derived from perturbation theory for the dielectric response (r2SCAN) run on Au2BrF [Cmm2] finished: difference between the in-plane principal refractive indices = 0.140
derived from perturbation theory for the dielectric response (r2SCAN) run on AsPS3 [C2] finished: difference between the in-plane principal refractive indices = 0.285
derived from perturbation theory for the dielectric response (r2SCAN) run on thallium(I) triiodide [C2/m] finished: difference between the in-plane principal refractive indices = 2.260
derived from perturbation theory for the dielectric response (r2SCAN) run on Cd2Cl3 [C2/m] finished: difference between the in-plane principal refractive indices = 0.032